r²SCAN on r²SCAN+rVV10 geometries predicts that a surface Pt atom (bonded to 9 Pt, and to O of the adsorbate; 0.1 Å above the adsorbate-free surface's top heavy atom) beside intact adsorbed acetic acid on bare Pt(111) (coverage 0.94 per nm²) has a ground-state Bader charge of Pt of 0.14 e and a q_Bader(Pt) with the core hole (hole charge included) of 0.16 e.
r2SCAN meta-GGA predicts that vacancy-assisted Pt migration in Nb2N (P-31m, no. 162) (substitutional on the Nb site, paired with V_Nb) has a Bader charge on Pt at the saddle point of -1.07 e, a m_Pt at the TS of 0 Bohr magnetons, a transition-state relaxation volume of 0.1 Å³, a d_min(Pt-N) at the TS of 2.31 Å and a d_min(Pt-Nb) at the TS of 2.66 Å.
r2SCAN meta-GGA gives substitutional Pt on the Ru site (Pt_{Ru}) in Al3Ru2 (I4/mmm, no. 139) a Pt Bader charge of -2.80 e, an atomic magnetic moment of platinum of 0 Bohr magnetons, a defect relaxation volume of 1.5 Å³, a shortest platinum-aluminum distance of 2.57 Å and a shortest platinum-ruthenium distance of 2.99 Å.
r2SCAN meta-GGA predicts that interstitial Pt in TiSi2 (Cmcm) has a Pt Bader charge of -3.29 e, an atomic magnetic moment of platinum of 0 Bohr magnetons, a defect relaxation volume of 27.5 Å³, a shortest platinum-silicon distance of 2.25 Å and a shortest platinum-titanium distance of 2.79 Å.
r2SCAN meta-GGA predicts that substitutional Pt on the Si site (Pt_{Si}) in Ni3Si (Pm-3m, no. 221) has a Pt Bader charge of -0.62 e, an atomic magnetic moment of platinum of 0.3 Bohr magnetons, a defect relaxation volume of 6.9 Å³ and a shortest platinum-nickel distance of 2.52 Å.
r2SCAN meta-GGA gives Pt interstitial in hydrogenated amorphous silicon nitride (a-SiN:H, 20 at.% H) (defect charge +2, energetically preferred site of each cell, arithmetic mean over cells) (remark: the glass is a bond-switching model; charge or spin leaves the guest in some cells) a q_Bader(Pt) of -0.41 e and a total spin moment of the cell of 0.5 Bohr magnetons.
r2SCAN meta-GGA predicts that interstitial Pt in amorphous Ru80P20 (inserted into the largest voids, then relaxed, average over sites) (remark: a learned potential made the glass) has a net Bader charge on Pt in the relaxed resting position of -0.50 e, a QTAIM atomic volume of Pt at the equilibrium position of 16.3 Å³, a magnetic moment on Pt at its relaxed site of 0 Bohr magnetons and a nearest-neighbour distance from Pt at its equilibrium position of 2.36 Å.
r2SCAN meta-GGA predicts that interstitial Pt diffusion in Nb4N3 (I4/mmm, no. 139) has a platinum Bader net charge in the minimum-energy state of -1.32 e, a Pt magnetic moment in the lowest-energy configuration of 0 Bohr magnetons, a relaxation volume Ω_rel of the lowest-energy state of 17.5 Å³, a closest Pt-Nb contact in the lowest-energy structure of 2.40 Å and a closest Pt-N contact in the lowest-energy structure of 3.09 Å.